Compound & Space group & Case & Method & V/N [Å3/atom] \\
\hline
Mg$_{2}$HgZn$_{2}$Te$_{5}$ & R3m & at 1 GPa & r2SCAN+SOC & 31 \\
Sr$_{2}$GeO$_{4}$ & P2$_{1}$/m & at 6 GPa & rigid-ion Morse (force field) & 15 \\
Sc$_{2}$C & P$\bar{3}$m1 & +1% biaxial strain in the (0001) plane & HSE06 hybrid DFT & 18 \\
InAl$_{2}$P$_{2}$Sb & Cm & - & r2SCAN meta-GGA & 25 \\